interface-adjacent O vacancy for o-Hf0.5Zr0.5O2(100) on a-Al2O3, 2.8 Å into the orthorhombic Hf0.5Zr0.5O2 layer from interface 2, coordinated by 2 Hf plus 2 Zr / HSE06 (remark: one site in one model; this method missed its lab check) / vertical level above valence band of orthorhombic Hf0.5Zr0.5O2 (charge -2 to -1) 4.71 eV / relaxation energy after the vertical transition (charge -2 to -1) 0.75 eV / mass-weighted displacement ΔQ between the charge states (-1/-2) 2.3 amu^½ Å